## hexagonal intermetallic Lu3NiGa5 (space group P-62m), r2SCAN-relaxed structure
r2SCAN+SOC + Boltzmann transport with a constant relaxation time results
remark: the same calculation in r2SCAN missed its lab check on Hall coefficients for a constant mean free path; the mean Hall coefficient's sign depends on the scattering that is assumed
ordinary low-field Hall coefficient R_H for B ∥ a at 295 K (negative for electrons): 6.32 ×10⁻¹⁰ m³/C
low-field ordinary Hall coeff. (295 K, B ∥ c, n-type negative): -1.23 ×10⁻¹⁰ m³/C
ordinary Hall coefficient R_0 in the weak-field limit at 295 K, averaged over directions (negative for electron-like carriers): 3.80 ×10⁻¹⁰ m³/C

## a free-standing (100) film of 8 cation layers cut from tetragonal (P42/nmc) Hf0.5Zr0.5O2, indexed on a 3.6 × 3.6 × 5.2 Å cell, Hf and Zr in alternate planes, at +3% biaxial strain, bare
r2SCAN on r2SCAN+rVV10 geometries results
remark: not checked against measurements
total energy of the uncleaved crystal at matching strain relative to that of undeformed monoclinic bulk (space group P21/c): 142.4 meV per cation

## bare CoSi2(111), ending in a Si-Co-Si trilayer, etch step HF(g) → F (on 1 Si) + H (on 1 Co and 1 Si) (HF breaking its H-F bond), 1.10 nm² cell
r2SCAN+rVV10 results
remark: not checked against measurements
pre-reaction adsorption energy, negative for a bound state: -0.23 eV
product energy with respect to the separated reactants: -1.90 eV

## gas-phase dissociation MoCp2(OH)2⁺ → MoCp2(OH)⁺ + OH
ωB97M-V//ωB97X-D3(BJ) results
remark: not checked against measurements
energy of dissociation at 0 K: 2.32 eV